Calculated properties

Within rev-vdW-DF2, CH$_{3}$CH(CH$_{3}$)N(ads) on Cu(111) (remark: this method missed its lab check) is found to have an E$_{form}$ (ref. CH$_{4}$(g), NH$_{3}$(g), H$_{2}$(g)) of 2.38 eV.